| compound | space group | system | method | remark | result |
|---|---|---|---|---|---|
| Mo(110)/m-HfO2(010)/Mo(110) stack with 5.6 extra O atoms per nm² | - | N on O's site (1.7 Å into the monoclinic HfO2(010) from the electrode's outer plane; nearest its centre are N at 0.0 Å, Mo at 1.9 Å and Hf at 2.1 Å) in a stack | PBEsol on r2SCAN geometries | atoms' shifts narrowly missed their lab check; one small model of the interface | initial-state O 1s binding-energy shift caused by the defect (one atom 2.9 Å from the defect's centre, the lower in value of 2 sorts there) -0.07 eV; initial-state O 1s binding-energy shift caused by the defect (one atom 2.9 Å from the defect's centre, the higher in value of 2 sorts there) -0.01 eV; initial-state Mo 3d binding-energy shift caused by the defect (one atom 3.2 Å from the defect's centre) -0.05 eV; initial-state Mo 3d binding-energy shift caused by the defect (one atom 3.3 Å from the defect's centre) 0.03 eV; initial-state O 1s binding-energy shift caused by the defect (mean over 2 atoms 3.4 Å from the defect's centre) -0.01 eV; initial-state Mo 3d binding-energy shift caused by the defect (one atom 3.5 Å from the defect's centre) -0.01 eV |
| coherent, periodic multilayer of rock-salt-type MgO and ZnO with layers parallel to (111) | - | repeat unit of 2 + 1 cation layers, cell fully relaxed in P-3m1, pseudocubic a, b, c from shortest to longest | DFT-LDA | the same calculation in r2SCAN+rVV10 missed its lab check | soft-mode frequency along a 145 cm-1; soft-mode frequency along b 145 cm-1; soft-mode frequency along c 145 cm-1; soft-mode share of the ionic permittivity along a 0.19; soft-mode share of the ionic permittivity along b 0.19; soft-mode share of the ionic permittivity along c 0.19 |
| Ta | Im-3m | N at a vacancy trap site, equilibrium vacancies, 1 bar N2, compound formation excluded | DFT (r2SCAN) | not checked against measurements | log10 of the solubility in N atoms per host atom (800 °C) -2.2 |
| C-type Y2O3 | - | Al_Y, charge -1, spin 1/2, on the Y site with 6 O at a mean 2.28 Å, about C1 symmetry, nucleus: O with 4 Y at 2.21 to 2.28 Å, 4.14 Å from the atom with the most spin | hybrid DFT (HSE06) | - | principal ¹⁷O hyperfine value (smallest in size) -11.8 MHz; principal ¹⁷O hyperfine value (middle in size) -12.2 MHz; principal ¹⁷O hyperfine value (largest in size) -20.9 MHz; core-polarization part of the isotropic ¹⁷O hyperfine coupling 1.76 MHz |
| In-on-Hf substitutional defect near the amorphous HfO2/amorphous In3GaZn2O8 heterointerface | - | 2.1 Å deep in the a-HfO2 layer measured from interface 1, bonded to 8 O | hybrid DFT (HSE06) | one site in one model | net spin moment (charge state -1) 0.00 μB; length of the In atom's shortest bond, to O (charge state -1) 2.048 Å; intrinsic atomic orbital (IAO) charge of the In atom (charge state -1) 1.11 e |
| Ti2AlC | P63/mmc | Cl_i, energetically preferred site, Cl with 2 Ti and 3 Al neighbors, HCl as the Cl source, H2 released | r2SCAN+rVV10 on rescaled r2SCAN geometries | not checked against measurements | solution energy (without zero-point energy) 1.50 eV; solution energy (with zero-point energy from r2SCAN) 1.51 eV |
| AuAl2 | Fm-3m | He migration by the interstitial mechanism, on the way He takes a site of Al and pushes that atom out | RPBE + harmonic transition-state theory on rescaled r2SCAN geometries and vibrations | not checked against measurements | log10 of the diffusivity in m²/s (100 °C) -34.6; log10 of the diffusivity in m²/s (400 °C) -21.5; log10 of the diffusivity in m²/s (800 °C) -15.4; activation energy of diffusion (Arrhenius slope at 400 °C) 2.18 eV; log10 of the diffusion prefactor D0 in m²/s (400 °C) -5.2 |
| C2H6 adsorbed on the bare (111) facet of Pd | - | intact molecule, surface coverage 0.95 nm^-2 | r2SCAN+rVV10 | this method missed its lab check | adsorption energy (negative if bound) -0.43 eV |
| MgO | Fm-3m | V_Mg–Sc_Mg complex, charge -1, atom: O with 4 Mg at 2.00 to 2.11 Å and 1 Sc at 2.03 Å, 2.0 Å from the defect | PBEsol ΔSCF on r2SCAN geometries | such values missed their lab check | core-level O 1s binding-energy shift (relative to the perfect crystal) -0.64 eV |
| isolated Mn adatom at the B-type step (triangular microfacet) on Ag(111) | - | - | transition-state theory on RPBE with r2SCAN+rVV10's prefactor | the same calculation in r2SCAN+rVV10 missed its lab check on barriers; the prefactor is assumed, and may be tenfold off; only a scale, as the barrier is under 3 kT | rate per path of descending the step by exchange (25 °C) 2.6e+11 s⁻¹; rate per path of descending the step by exchange (100 °C) 3.8e+11 s⁻¹; rate per path of descending the step by exchange (250 °C) 5.8e+11 s⁻¹; rate per path of descending the step by exchange (400 °C) 7.3e+11 s⁻¹ |
| Si3Ge (P-4m2) with Ga on 0.694% of the Si sites (2.5×10²⁰ cm⁻³) | - | ordered alloy, periodic array of neutral dopants, site beside 2 Si and 2 Ge, at the undoped r2SCAN lattice, site symmetry mm2, no spin-orbit coupling | LAK on r2SCAN geometries | the same calculation in HSE06 missed its lab check; another form is close in energy, and other methods may prefer it | computed change in the band gap on doping (between the host-like band edges) -0.049 eV |
| W2C | P-31m | F_i migration, highest-D direction, (001) in-plane | RPBE + harmonic transition-state theory on rescaled r2SCAN geometries and vibrations | not checked against measurements; most of the impurity would be trapped at vacancies, so a measured diffusivity would be lower; reaching this path from the most stable site may cost more | log10 of the diffusivity in m²/s (100 °C) -21.4; log10 of the diffusivity in m²/s (400 °C) -14.8; log10 of the diffusivity in m²/s (800 °C) -11.8; activation energy of diffusion (Arrhenius slope at 400 °C) 1.09 eV; log10 of the diffusion prefactor D0 in m²/s (400 °C) -6.6 |
| diamond cubic Si | Fd-3m | Cl_i–Bi_Si complex, net magnetization 0 μB (q = +2), 1 μB (q = +1) | DFT (r2SCAN) | one charge is never the lowest (negative U); the pair isn't bound at some charges; this method missed its lab check | transition level above valence band (+2/+1) 0.40 eV; transition level below conduction band (+2/+1) 0.38 eV |
| bare Al(111) | - | ordered monolayer of the thiol C7H8S (R-SH → RS* + ½ H2, R = benzyl), 4.84 molecules per nm², 2 per cell | r2SCAN+rVV10 on rev-vdW-DF2 geometries | this kind of calculation missed its lab check; such changes were mostly too negative; a thicker slab binds a little more weakly | change in work function on coating -0.85 eV |
| unmodified ZrO2(001) in the monoclinic phase | - | ordered monolayer of the carboxylic acid C9H18O2 (R-COOH → RCOO* + H*, R = octyl, H* on a surface anion) | rev-vdW-DF2 | this kind of calculation missed its lab check; at one density or more, includes a rearrangement of the surface | packing density with the lowest energy per molecule (out of 2.48 and 3.73) 2.48 molecules/nm² |
| α-cristobalite-phase SiO2(101) with 4.9 surface Si-H species per nm² | - | O atom (in HO2; bonded to H and O) of reacted O2 (turned into HO2 (with H from the slab, on Si)), at a coverage of 0.61/nm² | HSE06 ΔSCF on r2SCAN+rVV10 geometries | its lab check passed, but had no case like this; other products may be lower; less sure, as electrons probably drifted into a level that the hole pulls down | core-level O 1s binding energy (from the vacuum level of the adsorbate-free surface, calibrated to one measured line) 539.81 eV; core-level O 1s binding-energy shift (relative to the substrate's own line) 2.18 eV |